Calculated properties

ωB97M-V//ωB97X-D3(BJ) gives gaseous MoCp2F2 (name: bis(cyclopentadienyl)difluoromolybdenum) (remark: not checked against measurements) a vertical ionization energy of 6.71 eV, an adiabatic ionization energy of 6.38 eV, an adiabatic electron affinity (the anion is rearranged) of 1.14 eV and an anion vertical detachment energy (the anion is rearranged) of 2.70 eV.
scalar-relativistic MP2 predicts that a neutral V atom interacting with a neutral Ta atom in vacuum (head-on approach along the lowest potential curve found, at the stated c.m. energy) (remark: not checked against measurements; lacks spin-orbit coupling, which matters here; less sure, as one determinant describes the pair poorly; far from CCSD(T), as second order isn't enough) has a distance of closest approach (at 1 eV) of 1.453 Å and a distance of closest approach (at 3 eV) of 1.425 Å.
HSE06-D3(BJ)//r2SCAN+rVV10 predicts that the reaction O-[C3H9Si]* + Ru(EtCp)2 → O-Ru(EtCp)* + [C3H9Si]EtCp (Ru(EtCp)2 = bis(ethylcyclopentadienyl)ruthenium) at a full inhibitor layer of (dimethylamino)trimethylsilane (bound by SiMe3(NMe2) + H* → SiC3H9* + C2H7N; 3.4 per nm²) on amorphous TiO2 with 4.1 OH per nm² (1.46 nm² cell) (remark: not checked against measurements; one patch of a glass that a learned potential made) has a reaction energy (from the separated reactants to the adsorbed products) of 2.81 eV and a reaction energy (from the separated reactants to the separated products) of 3.69 eV.
HSE06-D3(BJ) on r2SCAN+rVV10 geometries predicts that one HF molecule on free-standing monolayer h-BN with a triangular nine-atom hole (six B and three N) whose 9 rim atoms each carry one H (in its physisorption well on the way out) has a theoretical gap between the filled and empty levels at Γ (in a periodic sheet of 96 atoms) of 5.30 eV.
PW6B95-D3(BJ)//ωB97X-D3(BJ) predicts that the gas-phase proton-transfer reaction MoF5 + HCl → MoClF4 + HF (remark: the same calculation in ωB97M-V missed its lab check on activation energies) has an activation enthalpy at 298 K (from separated reactants, doublet path) of 2.9 kJ/mol.
DFT-LDA gives perovskite-phase SrTiO3 with Y occupying 3 of the Sr sites and Al occupying 3 of the Ti sites in 8 formula units (one quasirandom arrangement, vanishing stress tensor, sp. gr. P1, pseudocubic directions labeled so that a ≤ b ≤ c) (remark: not checked against measurements; the cell is polar, so this may be a frozen ferroelectric's response; omits the quantum motion that keeps real SrTiO3 non-polar; includes local shifts around the defects) an ionic polarization from formal charges of 8.1 μC/cm².
r2SCAN meta-GGA predicts that a Ga atom (bonded to 4 O; 3.39 Å from the defect) at interstitial H (charge +1; as a hydroxyl; nearest metals Zn at 2.4 Å, Ga at 2.5 Å, In at 2.7 Å, Zn at 2.8 Å and Ga at 3.1 Å) in In-Ga-Zn oxide (amorphous, 2:1:1 metal atomic ratio) (remark: not checked against measurements; a learned potential made the glass; without the cell's charged background, about 0.2 eV higher per unit of positive charge; with the core hole its sign may differ) has an initial-state Ga 1s binding-energy shift (relative to its element's mean in the defect-free film) of -0.02 eV and an initial-state Ga 1s binding-energy shift (relative to the same atom without the defect) of 0.02 eV.
TASK predicts that a C dangling bond (backed by three C, a C on a Si site of the top layer) with N in place of the C near the interface of SiO2 on the polar faces of 4H-SiC (model 4) (1.1 Å into the 4H-SiC from interface 1, the Si face, (0001), of 4H-SiC against SiO2) (remark: one site in one model; the same calculation in HSE06 missed its lab check) has a transition level above valence band of 4H-SiC (+1/0) of 0.45 eV and a transition level above valence band of 4H-SiC (0/-1) of 2.69 eV.
r2SCAN+rVV10 predicts that the reaction SiCl2(g) + Cl* → SiCl3* (insertion in a surface bond) at a surface Si atom on Si(001)-(2×1):Cl at an in-plane strain of +3.0% (in-plane supercell area 2.51 nm²) has a Si-Si distance at the transition state (a bond that the reaction forms) of 2.80 Å, a Si-Cl distance at the transition state (a bond that the reaction forms) of 2.51 Å, a Si-Cl distance at the transition state (a bond that the reaction breaks) of 2.21 Å and a lower bound on the transition state's imaginary frequency of 84 cm-1.
scalar-relativistic r2SCAN predicts that a neutral Na atom interacting with a neutral Ru atom in vacuum (state: lowest found, ratio: interaction energy / unscreened nuclear repulsion energy) (remark: not checked against measurements) has a screening function (1.8 Å apart) of 0.000660, a screening function (2 Å apart) of 0.000180, a screening function (2.2 Å apart) of -0.000120 and a screening function (2.4 Å apart) of -0.000301.
transition-state theory on r2SCAN+rVV10 predicts that the reaction [C2H3O2]* + HfCp2Cl2 → Cl* + [C2H3O2]Hf(C5H5)2Cl* (HfCp2Cl2 = dichlorobis(cyclopentadienyl)hafnium) at a full inhibitor layer of acetic acid (bound by AcOH → C2H3O2* + ½ H2; 6.7 per nm²), less one molecule per cell, on clean Cu(111) (supercell area 1.48 nm², p_gas = 10 Pa) (remark: not checked against measurements; with estimated vibrations) has a Arrhenius activation energy of the reaction from the adsorbed state (250 °C) of 1.11 eV, a log10 of the prefactor of the reaction from the adsorbed state in s⁻¹ (250 °C) of 12.6, a log10 of the rate constant of the reaction from the adsorbed state in s⁻¹ (250 °C) of 1.9, a log10 of the reverse rate constant in s⁻¹ (250 °C) of -3.4 and a log10 of the reaction probability per collision (250 °C) of -10.2.
HSE06 hybrid DFT predicts that the oxygen vacancy after NH addition in the near-interface region of an all-amorphous SiO2-on-InGaZnO4 stack (model #2) (in the amorphous InGaZnO4, 3.2 Å away from interface 1) (remark: one site in one model; the passivant doesn't stay bonded at the defect; not checked against measurements) has a binding energy (positive if bound) relative to a free NH radical (charge 0 before and after) of 5.21 eV and a binding energy (positive if bound) relative to a free NH radical (Fermi level at the CBM of amorphous InGaZnO4) of 5.21 eV.
r2SCAN on HSE06 geometries predicts that Fe on Si's site in Si2N2O (space group Cmc21) (charge 0, spin 2, about C1 symmetry, nucleus: N with 2 Si at 1.73 Å and 1 Fe at 1.81 Å, 1.81 Å from the atom with the most spin) (remark: in a test radical the isotropic part was over 25% off the all-electron value) has an isotropic ¹⁴N hyperfine coupling a of 4.13 MHz and an axial ¹⁴N hyperfine coupling b (A∥ = a + 2b) of -2.03 MHz.
rev-vdW-DF2//r2SCAN+rVV10 predicts that tetraisopropoxohafnium adsorbed on a full inhibitor layer of acetic acid (bound by AcOH + NH2* → C2H3O2* + NH3; 4.3 per nm²) on amorphous Si3N4 with 4.3 NH2 and 4.3 NH per nm² (1.16 nm² cell) (remark: not checked against measurements; crowded by its periodic images; one patch of a glass that a learned potential made; the slab has a lower form) has a molecular adsorption energy (negative if bound) of -0.85 eV.
rev-vdW-DF2 predicts that a vacancy of P in free-standing monolayer phosphorene (remark: not checked against measurements) has a formation energy when neutral (from black P) of 1.56 eV and a formation energy when neutral (with P from the monolayer itself) of 1.66 eV.
transition-state theory on optB88-vdW//r2SCAN+rVV10 predicts that the reaction [C5H7O2]* + HfCl4 → Cl* + [C5H7O2]HfCl3* at a full inhibitor layer of acetylacetone (enol) (bound by Hacac → C5H7O2* + ½ H2; 2.7 per nm²) on clean Co(0001) (supercell area 1.47 nm², p_gas = 10 Pa) (remark: not checked against measurements; from a constrained structure, not a true saddle; the product can fall back, so it assumes a further step that takes 1 s; with estimated vibrations) has a log10 of the net rate per site in s⁻¹, ignoring competing reactions (150 °C) of -0.9, a log10 of the net rate per site in s⁻¹, ignoring competing reactions (250 °C) of -3.1 and a log10 of the net rate per site in s⁻¹, ignoring competing reactions (350 °C) of -4.6.
vdW-DF2 gives SiMe3Cl adsorbed on bare NiSi(010), in the setting Pnma, whose b is the shortest axis (coverage 0.89 per nm², reacted: split into SiC3H9 (on Si) and Cl (on Si), 1 Si-Cl bond opened) (remark: not checked against measurements; the thin slab distorts; the surface is metastable, as it has a lower form; other products may be lower) a reactive adsorption energy from the gas (negative if exothermic) of -1.01 eV.
transition-state theory on rev-vdW-DF2//r2SCAN+rVV10 gives the reaction [C6H17N2Si]* + Mo(PhEt)2 → [C6H17N2Si]Mo(PhEt)* + PhEt (Mo(PhEt)2 = bis(ethylbenzene)molybdenum) at a full inhibitor layer of bis(dimethylamino)dimethylsilane (bound by SiMe2(NMe2)2 → SiC6H17N2* + ½ H2; 2.0 per nm²) on clean Mo(110) (supercell area 1.54 nm², p_gas = 10 Pa) (remark: not checked against measurements; an unconfirmed saddle; with estimated vibrations) a log10 of the rate constant of the reaction from the adsorbed state in s⁻¹ (250 °C) of -9.3.
LAK on r2SCAN geometries gives an O atom (bonded to 2 In and 2 Zn; 2.54 Å from the defect) at an O vacancy holding two H (charge 0; as two H on metals; the missing O was bonded to 2 In and 1 Zn; nearest metals Zn at 1.9 Å, In at 2.0 Å, In at 2.1 Å, In at 3.1 Å and In at 3.4 Å) in amorphous In-Zn oxide (In:Zn = 1:1) (remark: such values missed their lab check; a learned potential made the glass; includes a lasting rearrangement of the glass) a quadrupole coupling C_Q of ¹⁷O of -2.17 MHz.
RPBE//r2SCAN+rVV10 predicts that the etch reaction LaCl3(s) + CH3COOH(g) → LaCl2(CH3COO)(g) + HCl(g) of crystalline LaCl3 (space group P63/m) (remark: only r2SCAN+rVV10 has a lab check's verdict) has an overall reaction energy per atom removed of 1.31 eV.
HSE06 on r2SCAN geometries gives a Ga atom (bonded to 4 O; 3.40 Å from the defect) at an O vacancy (charge +2; the missing O was bonded to 1 In and 3 Zn; nearest metals In at 2.1 Å, Zn at 2.3 Å, Zn at 2.5 Å, Zn at 2.8 Å and Ga at 3.4 Å) in In-Ga-Zn oxide (amorphous, 1:1:2 metal atomic ratio) (remark: such values missed their lab check; a learned potential made the glass) a quadrupole coupling C_Q of ⁷¹Ga of -9.6 MHz.
r2SCAN+rVV10 gives Ir(100) a d-band centre of top-layer Ir relative to the Fermi level of -2.19 eV.
r2SCAN-D4//PBE0-D3(BJ) gives the gas-phase reaction [Ag(NH2)]2 → 2 Ag(NH2) (remark: not checked against measurements) a dissociation enthalpy at 298 K of 179.6 kJ/mol.
r2SCAN meta-GGA gives a substitutional Ir impurity at the Ga site (IrGa) in beta-gallium(III) oxide (4i lattice site, nearest-neighbour shell of 6 O atoms, mean separation 2.00 Å) (remark: the spin is unsure) a unpaired electrons (charge +2) of 2, a unpaired electrons (charge +1) of 1, a unpaired electrons (charge 0) of 0.0, a local moment on the Ir atom (charge +2, in its PAW sphere) of 1.13 μB and a local moment on the Ir atom (charge +1, in its PAW sphere) of 0.68 μB.
HSE06 hybrid DFT predicts that oxygen interstitial (O_i) in amorphous In-Ga oxide with In:Ga = 1:2 (at a site where it rests at charge 0 as a peroxide ion, with O bonded to Ga at 1.82 Å, and O bonded to Ga at 1.81 Å, Ga at 2.22 Å) (remark: a learned potential made the glass; not checked against measurements, and a related check on crystals missed; the RPA puts such levels lower in energy; one site in one model; includes a lasting rearrangement of the glass) has a transition level below conduction band (0/-2) of 1.48 eV.
r2SCAN+rVV10 predicts that calcium- and silicon-codoped wurtzite AlN, with 16.7% and 16.7% of cation sites occupied, respectively ((0001) layer biaxially strained by -3%, one Al32Ca8Si8N48 quasirandom cell, no configurational averaging) (remark: not checked against measurements) has a static permittivity perpendicular to c (at fixed strain) of 8.65 and a static permittivity along c (at fixed strain) of 10.85.
r2SCAN meta-GGA predicts that an O atom (bonded to 3 In and 1 Ga; 2.61 Å from the defect) at an O vacancy (charge +2; the missing O was bonded to 3 In; nearest metals In at 1.9 Å, In at 2.2 Å, In at 2.6 Å, In at 3.5 Å and In at 3.7 Å) in amorphous In-Ga-Zn oxide (In:Ga:Zn = 10:1:1) (remark: such values missed their lab check; a learned potential made the glass; the structure isn't a minimum in HSE06; includes a lasting rearrangement of the glass) has a quadrupole coupling C_Q of ¹⁷O of 2.66 MHz and a field-gradient asymmetry η of 0.67.
transition-state theory on ωB97M-V//r2SCAN+rVV10 gives the reaction O-H* + Ru(chd)(CO)3 → O-Ru(CO)3(chd·H)* (Ru(chd)(CO)3 = tricarbonyl(1,3-cyclohexadiene)ruthenium) on amorphous Al2O3 surface with an OH density of 7.2 nm⁻² (supercell area 1.11 nm², p_gas = 10 Pa) (remark: r2SCAN+rVV10 missed its lab check on sticking probabilities; a lower path may exist; one patch of a glass that a learned potential made; the slab has a lower form; with estimated vibrations) a log10 of the rate constant of the reaction from the adsorbed state in s⁻¹ (250 °C) of -4.8.
PBEsol + non-self-consistent spin-orbit coupling on rescaled r2SCAN geometries gives a freestanding 0.87-nm-diameter nanowire oriented along the [100] direction of cubic gold (space group Fm-3m) (14-atom repeat unit) (remark: partly reconstructed from the ideal cut) a density of states at the Fermi level of 0.460 states/(eV atom).
PBEsol ΔSCF on r2SCAN+rVV10 geometries gives a Cl atom (bonded to W) of intact adsorbed WCl5 on bare Ru(0001) (coverage 0.99 per nm²) (remark: not checked against measurements; at best metastable, as a reacted form is lower; a charge-transfer final state, so the main line may lie higher) a core-level Cl 2p3/2 binding-energy shift (relative to Cl bonded to H in gaseous HCl, after adding the adsorbate-free surface's work function) of -4.50 eV.
r2SCAN + SOC + Boltzmann transport with a constant mean free path gives tetragonal La2BiN (space group P4/nmm) (r2SCAN lattice parameters and atomic positions) (remark: not checked against measurements; without dispersion, so weakly bound layers or chains may lie too far apart; its Fermi surface is small, so slight doping could change this greatly; it has a gap, or nearly one, in some functional, so may be no metal) a transverse orbital magnetoresistance Δρ/ρ (averaged over three axes, with field times mean free path at 100 T nm) of 5.9 %, a transverse orbital magnetoresistance Δρ/ρ (averaged over three axes, with field times mean free path at 1000 T nm) of 170 %, a longitudinal orbital magnetoresistance Δρ/ρ (averaged over three axes, with field times mean free path at 100 T nm) of 1.3 % and a longitudinal orbital magnetoresistance Δρ/ρ (averaged over three axes, with field times mean free path at 1000 T nm) of 17 %.
RPBE + transition-state theory with a kT/h prefactor predicts that a Si dangling bond (backed by three Si, a model of the Pb1 centre) near the interface of SiO2 on (001)-oriented Si (0.6 Å into the Si from interface 2, total charge 0, reaction: Si-H + H2O → Si-OH + H2) (remark: one path at one site in one model; not checked against measurements) has a log10 of the zero-point-corrected forward rate per second (at 125 °C) of -2.5 and a log10 of the zero-point-corrected forward rate per second (at 400 °C) of 4.0.